compound, symmetry, system, method, remark, result
reaction cyclo[C(CH(CH3)2)CHCH2C(CH3)CHCH]* → cymene* + H* on Ru(10-11), -, cymene: p-cymene, optB88-vdW//rev-vdW-DF2, not checked against measurements, reaction energy with each species adsorbed separately -0.69 eV
a-InGaZnO4 cooled at a rate of 3 × 10¹² K/s, -, "Ga atom (with a share of the trapped electrons; neighbours O at 1.86, 1.88 and 2.18 Å; nearest metal Zn at 2.44 Å; 1.67 Å from the defect) at an O vacancy holding one H (charge -1; as H on metal; the missing O was bonded to 1 In, 1 Ga and 2 Zn; nearest metals Ga at 1.7 Å, Zn at 1.9 Å, In at 2.4 Å, Zn at 2.5 Å and Ga at 3.5 Å)", HSE06 ΔSCF on r²SCAN geometries, "not checked against measurements; a learned potential made the glass; it may ionize in a larger cell; metals trap two of the electrons, and in HSE06 such forms are almost never as stable as charge +1; without the cell's charged background, about 0.2 eV higher per unit of positive charge", gallium 2p core-level binding energy minus its mean value in the film without defects -0.98 eV
the reaction Ir(CH2CHCH2)* + O* → Ir(CH2CCH2)* + OH* on Ir(211), -, -, RPBE//rev-vdW-DF2, this method puts whole depositions too far uphill, reaction energy with each species adsorbed separately 0.28 eV
parallel bilayer of PtSe2 on HfSe2 in AbC CaB stacking, -, "site order bottom to top, uppercase = anion, coherently strained layers", optB86b-vdW, not checked against measurements; sensitive to the choice of valence shells, ΔE_stack vs. AbC AbC 100.20 meV per unit cell; interlayer spacing d (between the facing atomic planes) 3.650 Å
(0001)-oriented α-Al2O3 with its surface hydroxylated to 15.3 bridging OH per nm², -, "C atom (in C4H12NSi; bonded to 3 H and C; one of 3 alike) of the adsorbed product of the step O-H* + SiH2(NHtBu)2 → O-SiH2(NHtBu)* + tBuNH2, adsorption density 0.73 nm⁻²", r²SCAN ΔSCF on r²SCAN+rVV10 geometries, not checked against measurements; the product may have lower forms, core-level C 1s binding-energy shift (relative to C bonded to 3 H and C in gaseous SiH2(NHtBu)2) -0.70 eV; initial-state part of the C 1s shift (relative to C bonded to 3 H and C in gaseous SiH2(NHtBu)2) -0.11 eV; final-state (screening) part of the C 1s shift (relative to C bonded to 3 H and C in gaseous SiH2(NHtBu)2) -0.59 eV
"the aqueous conversion of [TaF2(OH)4]⁻ (octahedral, singlet) to [TaOF2(OH)2]⁻ (square pyramidal, singlet)", -, balanced by liquid water, r²SCAN-D4/SMD//B3LYP-D4 with no outer waters, not checked against measurements, change in standard Gibbs free energy at 25 °C 8.3 kJ/mol
nickel–rhodium neutral-atom pair in isolation, -, "lowest electronic state found, unrestricted calculation", scalar-relativistic r²SCAN, -, number of spin-up minus spin-down electrons with the atoms 0.7 Å apart 3; number of spin-up minus spin-down electrons with the atoms 0.8 Å apart 3; number of spin-up minus spin-down electrons with the atoms 0.9 Å apart 3; number of spin-up minus spin-down electrons with the atoms 1 Å apart 3; number of spin-up minus spin-down electrons with the atoms 1.1 Å apart 3; number of spin-up minus spin-down electrons with the atoms 1.2 Å apart 1
"initially bare α-quartz SiO2(0001), closed by siloxane bridges, after replacing 2.8 O per nm² by 2 Cl each", -, 1.44 nm² cell, r²SCAN+rVV10, "a rebuilt layer, which a real surface needn't reach", "avg. Bader partial charge prior to modification, surface Si binding 1 added Cl 3.35 e; mean atoms-in-molecules (AIM) Bader charge after the modification for surface Si having 1 added Cl in its coordination shell 3.30 e; pre-modification average Si–O back-bond distance (bonds that remain unbroken) at surface Si sites that bind 1 added Cl 1.610 Å; average length of the unbroken Si–O back bonds after surface modification, for surface Si atoms with 1 added Cl attached 1.613 Å"
amorphous Al2SiO5, -, "reaction Si-O + NH3 → Si-NH2 + H-O of one molecule with one Si-O bond, at one 1.66 Å bond picked as typical, with the attacked Si bonded to 4 O, and the leaving O to 1 Si and 2 Al at angles of 106° and 116° to the bond", rev-vdW-DF2 on r²SCAN+rVV10 geometries, not checked against measurements; a learned potential made the glass; other bonds change too; the search is unsure in glasses with a metal, reactant complex energy with respect to the isolated molecule and the empty glass -0.55 eV
tetragonal germanium dioxide, -, "aluminum incorporated on the germanium sublattice, ground-state configuration in each charge state", DFT (r2SCAN), not checked against measurements, "lowest of the three principal elastic dipole components, charge -1, Fermi level pinned to the VBM (positive = lattice dilation) -2.2 eV; middle eigenvalue of the elastic dipole tensor, charge state -1, EF at the valence band maximum (positive for lattice expansion) -0.9 eV; P1 in the -1 charge state for EF = Ev (elastic dipole principal values ordered P1 ≥ P2 ≥ P3, positive for dilatation of the crystal) 2.0 eV"
the reaction C2H2* → CHC* + H* on Mo/N-terminated β-Mo2N(001), -, -, rev-vdW-DF2, not checked against measurements, reaction energy with each species adsorbed separately -0.16 eV
SiO2/4H-SiC (polar faces), -, Si atom (bonded to 3 O at 1.62 to 1.68 Å and 1 C at 1.85 Å; 2.6 Å from the defect's centre; 0.9 Å into the amorphous SiO2 from the interface at the C face (000-1) of 4H-SiC) at an O vacancy (charge -1; spin moment 1 μB; 1.7 Å into the amorphous SiO2 from the interface at the C face (000-1) of 4H-SiC) in a stack, PBEsol ΔSCF on HSE06 geometries, atoms' shifts narrowly missed their lab check; one small model of the interface; the mean of any spin-split line; the frozen core made Si's shifts 12% too large in test molecules; includes this model's interface dipole, Si 2p core-level shift relative to the mean binding energy inside defect-free 4H-SiC 1.19 eV
a-In–Ga–Zn–O with cation ratio In:Ga:Zn = 2:1:2, -, "In atom (bonded to 5 O and 1 H; to 5 O without the defect; 2.44 Å from the defect) at interstitial H (charge -1; as H on metal; nearest metals Zn at 1.7 Å, In at 1.8 Å, In at 2.4 Å, In at 3.1 Å and Zn at 3.6 Å)", LAK on r²SCAN geometries, "such values missed their lab check, which had only other elements; a learned potential made the glass; usually not the lowest form at this charge", ¹¹⁵In nuclear quadrupole coupling constant (C_Q) -144 MHz
"SnO2 (tetragonal, P42/mnm) with 3.12% Sb occupancy of the Sn site (8.6×10²⁰ cm⁻³)", -, "neutral dopants arranged periodically, fixed undoped r2SCAN cell, without spin-orbit interaction", HSE06 on r²SCAN geometries, not checked against measurements, "doped-to-undoped band velocity ratio at the Fermi surface, corrected for supercell band folding 1.02; spectral weight retained by the unfolded band at EF 95 %; site-projected band weight on Sb (Fermi surface) 5.8 %; projected weight of the undoped band on the atom to be replaced, at the Fermi surface 1.8 %"
gas-phase reaction Al(N(CH3)2)2(CH3) → Al(N(CH3)2)2 + CH3, -, -, a collision-limit estimate on r²SCAN-D4//PBE0-D3(BJ) with Lindemann falloff, not checked against measurements, "log10 of an upper bound on the rate constant in s⁻¹ at 300 °C, in 100 Pa of N2 -11.6"
amorphous HfO2 layer between (001)-oriented TiN electrodes with an additional 5.2 oxygen atoms per square nanometre, -, O atom (bonded to 1 Ti at 1.80 Å and 2 Hf at 2.10 to 2.50 Å; 2.8 Å from the defect's centre; 1.9 Å into the amorphous HfO2 from the electrode's outer plane) at O on N's site (in the electrode's outer plane) in a stack, PBEsol ΔSCF on r²SCAN geometries, "atoms' shifts narrowly missed their lab check; one small model of the interface; the stack has a lower, rebuilt form", "O 1s core-level shift (CLS) referenced to the same atom in the defect-free cell 0.04 eV; O 1s binding-energy shift excluding final-state screening, vs. the same atom with no defect 0.04 eV; core-hole screening contribution to the O 1s shift with respect to the same atom in the absence of the defect 0.00 eV"
homonuclear pair of neutral antimony atoms in isolation, -, lowest of the calculated electronic states, scalar-relativistic r²SCAN, -, energy of the HOMO with the atoms 0.8 Å apart -3.13 eV; energy of the HOMO with the atoms 0.9 Å apart -2.57 eV; energy of the HOMO with the atoms 1 Å apart -2.82 eV; energy of the HOMO with the atoms 1.1 Å apart -3.28 eV; energy of the HOMO with the atoms 1.2 Å apart -3.73 eV; energy of the HOMO with the atoms 1.3 Å apart -4.10 eV
gas-phase electron-impact dissociative ionization WO2S + e⁻ → O⁺ + WOS + 2e⁻, -, -, ωB97M-V//ωB97X-D3(BJ), not checked against measurements; a ground state's spin is unsure; spin-contaminated, 0 K thermochemical limit for the reaction 20.03 eV
"stepped silicon (001)-(2×1) surface, rebonded SB edge structure, all other surface sites capped by H", -, "reaction GeCl4(g) → GeCl3* + Cl* (dissociative adsorption) at two neighbouring rebonded atoms at a step's foot (bare Si and bare Si), surface supercell of 4.73 nm²", rev-vdW-DF2//r²SCAN+rVV10, not checked against measurements, "adsorption energy before reaction (negative if bound) -0.43 eV; overall reaction energy, from the separated reactants to the product -3.43 eV"
an isolated pair of neutral Os and Bi atoms, -, "lowest electronic state found, head-on collision, by centre-of-mass energy", scalar-relativistic Hartree-Fock, not checked against measurements, r_min(E = 300 eV) 1.056 Å; r_min(E = 1000 eV) 0.798 Å; r_min(E = 3000 eV) 0.599 Å
bare W(110) slab, -, "reaction Hf(NO3)4 → HfN4O12* (with its ring open) at a full inhibitor layer of acetic acid (bound by AcOH → C2H3O2* + ½ H2; 7.4 per nm²), 1.48 nm² supercell, gas pressure 10 Pa", transition-state theory on optB88-vdW//r²SCAN+rVV10, "not checked against measurements; a higher saddle may lie on the way; an unconfirmed saddle; its electronic state is in doubt; other bonds change too; the inhibitors move aside, over an unknown barrier; with estimated vibrations", log10(k_rev/s⁻¹) at 250 °C -4.5; log10 of the reactive sticking probability at 250 °C -0.1
wurtzite gallium nitride, P63mc, "molybdenum incorporated on the gallium sublattice, M_tot = 0 μ_B at q = +3, M_tot = 1 μ_B at q = +2", r²SCAN + one-dimensional multiphonon theory with HSE06 coupling, "other routes probably dominate; the repulsion is overstated; such values missed their lab check badly, and real capture can be far faster", "direct non-radiative multiphonon capture cross-section for holes at room temperature, defect initially in charge state +2 4.1e-22 cm²"
"CNH2_ads → NH2_ads + C_ads on Ni2Si(100) (δ phase, Ni surface termination, Miller indices for b < a < c)", -, -, r²SCAN+rVV10//rev-vdW-DF2, not checked against measurements, reaction energy with each species adsorbed separately -0.14 eV
rhodium aluminide (RhAl), Pm-3m, "interstitial hydrogen atom, H absorbed from H2 gas into its preferred site, coordinated to 2 Rh", RPBE on rescaled r²SCAN geometries, not checked against measurements, solution energy E_sol excluding zero-point energy 1.41 eV; solution energy including r2SCAN zero-point energy 1.45 eV